{"compound": "aqueous conversion of [WCl(OH)4(H2O)]⁻ (octahedral, triplet) to [WCl(OH)4]⁻ (trigonal bipyramidal, triplet)", "system": "balanced with H2O(l)", "method": "PBE0-D3(BJ)/SMD//B3LYP-D4 with no outer waters", "remark": "not checked against measurements", "ΔG° at 25 °C [kJ/mol]": -6.6}
{"compound": "aqueous conversion of [Ti(H3SiO4)2(OH)3(H2O)]⁻ (octahedral, singlet, ligand bound by 2 O, protonated at O ×6) to [TiO(H3SiO4)2(OH)]⁻ (tetrahedral, singlet, ligand bound by 2 O, protonated at O ×6)", "system": "balanced by liquid water; ligand, in any protonation state: silicate", "method": "r2SCAN-D4/SMD//B3LYP-D4 with no outer waters", "remark": "not checked against measurements", "ΔG° at 25 °C [kJ/mol]": -14.4}
{"compound": "aqueous conversion of [Ta(C5H8NO4)(OH)4(H2O)] (octahedral, singlet, ligand bound by 1 carboxyl O, protonated at amine N) to [Ta(C5H8NO4)(OH)4] (octahedral, singlet, ligand bound by 2 carboxyl O, protonated at amine N)", "system": "balanced by liquid water; ligand, in any protonation state: L-glutamate", "method": "r2SCAN-D4/SMD//B3LYP-D4 with no outer waters", "remark": "not checked against measurements", "ΔG° at 25 °C [kJ/mol]": -14.8}
{"compound": "aqueous conversion of [Co(C2HO4)(H2O)5]²⁺ (octahedral, singlet, ligand bound by 1 carboxyl O, protonated at carboxyl O) to [Co(C2HO4)(H2O)4]²⁺ (octahedral, singlet, ligand bound by 2 carboxyl O, protonated at carboxyl O)", "system": "balanced by liquid water; ligand, in any protonation state: oxalate", "method": "ωB97M-V/SMD//B3LYP-D4 with no outer waters", "remark": "not checked against measurements", "ΔG° at 25 °C [kJ/mol]": -4.7}
{"compound": "aqueous conversion of [AsO(C6H4O2)]⁻ (trigonal pyramidal, singlet, ligand bound by 2 phenolic O) to [AsO(C6H5O2)(OH)]⁻ (trigonal pyramidal, singlet, ligand bound by 1 phenolic O, protonated at phenolic O)", "system": "balanced by liquid water; ligand, in any protonation state: catecholate", "method": "ωB97M-V/SMD//B3LYP-D4 with no outer waters", "remark": "not checked against measurements", "ΔG° at 25 °C [kJ/mol]": 14.2}
{"compound": "aqueous conversion of [Bi(C2H3N3)2(H2O)6]³⁺ (square antiprismatic, singlet, ligand bound by 2 ring N, protonated at ring N ×2) to [Bi(C2H3N3)2(H2O)7]³⁺ (tricapped trigonal prismatic, singlet, ligand bound by 2 ring N, protonated at ring N ×2)", "system": "balanced by liquid water; ligand, in any protonation state: 1,2,4-triazole", "method": "ωB97M-V/SMD//B3LYP-D4 with 12 explicit outer waters and a learned potential's vibrations", "remark": "not checked against measurements; unsure by about 10 kJ/mol", "ΔG° at 25 °C [kJ/mol]": 25.0}
{"compound": "the aqueous conversion of [Hf(C7H4O3)(OH)2(H2O)3] (capped trigonal prismatic, singlet, ligand bound by 1 carboxyl O and 1 phenolic O) to [Hf(C7H4O3)(OH)2(H2O)2] (octahedral, singlet, ligand bound by 1 carboxyl O and 1 phenolic O)", "system": "balanced by liquid water; ligand, in any protonation state: salicylate", "method": "ωB97M-V/SMD//B3LYP-D4 with 12 explicit outer waters and a learned potential's vibrations", "remark": "not checked against measurements; unsure by about 10 kJ/mol", "ΔG° at 25 °C [kJ/mol]": 1.0}
{"compound": "the aqueous conversion of [Ag(C2O4)2]³⁻ (roughly T-shaped, singlet, ligand bound by 3 carboxyl O) to [Ag(C2O4)2]³⁻ (tetrahedral, singlet, ligand bound by 4 carboxyl O)", "system": "ligand, in any protonation state: oxalate", "method": "ωB97M-V/SMD//B3LYP-D4 with no outer waters", "remark": "not checked against measurements", "ΔG° at 25 °C [kJ/mol]": -2.5}
{"compound": "aqueous conversion of [Sc(HSO4)(H2O)6]²⁺ (capped octahedral, singlet, ligand bound by 1 sulfuryl O, protonated at sulfuryl O) to [Sc(HSO4)(H2O)7]²⁺ (dodecahedral, singlet, ligand bound by 1 sulfuryl O, protonated at sulfuryl O)", "system": "balanced by liquid water; ligand, in any protonation state: sulfate", "method": "r2SCAN-D4/SMD//B3LYP-D4 with no outer waters", "remark": "not checked against measurements", "ΔG° at 25 °C [kJ/mol]": 2.8}
{"compound": "the aqueous conversion of [As(C3H3O4)2(OH)4]⁻ (octahedral, singlet, ligand bound by 2 carboxyl O, protonated at carboxyl O ×2) to [As(C3H2O4)(C3H3O4)(OH)3]⁻ (octahedral, singlet, ligand bound by 3 carboxyl O, protonated at carboxyl O)", "system": "balanced by liquid water; ligand, in any protonation state: malonate", "method": "ωB97M-V/SMD//B3LYP-D4 with 12 explicit outer waters and a learned potential's vibrations", "remark": "not checked against measurements; unsure by about 10 kJ/mol", "ΔG° at 25 °C [kJ/mol]": 25.0}
{"compound": "aqueous conversion of [As(C4H3O6)(OH)]⁻ (trigonal pyramidal, singlet, ligand bound by 1 alcohol O and 1 carboxyl O, protonated at alcohol O) to [As(C4H3O6)(OH)(H2O)]⁻ (seesaw, singlet, ligand bound by 1 alcohol O and 1 carboxyl O, protonated at alcohol O)", "system": "balanced by liquid water; ligand, in any protonation state: L-tartrate", "method": "LC-ωPBE-D3(BJ)/SMD//B3LYP-D4 with no outer waters", "remark": "not checked against measurements", "ΔG° at 25 °C [kJ/mol]": 18.0}
{"compound": "aqueous conversion of [Ca(C6H5O7)(OH)(H2O)3]²⁻ (distorted capped trigonal prismatic, singlet, ligand bound by 1 alcohol OH and 2 carboxyl O, protonated at coordinated alcohol O) to [Ca(C6H5O7)(OH)(H2O)2]²⁻ (octahedral, singlet, ligand bound by 1 alcohol OH and 2 carboxyl O, protonated at coordinated alcohol O)", "system": "balanced by liquid water; ligand, in any protonation state: citrate", "method": "LC-ωPBE-D3(BJ)/SMD//B3LYP-D4 with no outer waters", "remark": "not checked against measurements", "ΔG° at 25 °C [kJ/mol]": 14.6}
{"compound": "aqueous conversion of [CeBr(H2O)8]³⁺ (tricapped trigonal prismatic, singlet) to [CeBr(H2O)7]³⁺ (square antiprismatic, singlet)", "system": "balanced with H2O(l)", "method": "LC-ωPBE-D3(BJ)/SMD//B3LYP-D4 with no outer waters", "remark": "not checked against measurements", "ΔG° at 25 °C [kJ/mol]": -3.8}
{"compound": "aqueous conversion of [Mn(C3H4N2)2(H2O)4]²⁺ (octahedral, sextet, ligand bound by 2 ring N, protonated at ring N ×2) to [Mn(C3H4N2)2(H2O)3]²⁺ (trigonal bipyramidal, sextet, ligand bound by 2 ring N, protonated at ring N ×2)", "system": "balanced by liquid water; ligand, in any protonation state: imidazole", "method": "LC-ωPBE-D3(BJ)/SMD//B3LYP-D4 with no outer waters", "remark": "not checked against measurements", "ΔG° at 25 °C [kJ/mol]": 1.1}
{"compound": "aqueous conversion of [Ge(C2H5NO2)(OH)(H2O)]⁺ (trigonal pyramidal, singlet, ligand bound by 1 carboxyl O, protonated at amine N) to [Ge(C2H4NO2)(H2O)2]⁺ (seesaw, singlet, ligand bound by 1 amine N and 1 carboxyl O)", "system": "balanced by liquid water; ligand, in any protonation state: glycinate", "method": "ωB97M-V/SMD//B3LYP-D4 with 12 explicit outer waters and a learned potential's vibrations", "remark": "not checked against measurements; unsure by about 10 kJ/mol", "ΔG° at 25 °C [kJ/mol]": 17.0}
{"compound": "aqueous conversion of [WF(OH)4(H2O)]⁻ (octahedral, triplet) to [WOF(OH)2]⁻ (square planar, singlet)", "system": "balanced with H2O(l)", "method": "r2SCAN-D4/SMD//B3LYP-D4 with no outer waters", "remark": "not checked against measurements", "ΔG° at 25 °C [kJ/mol]": -2.7}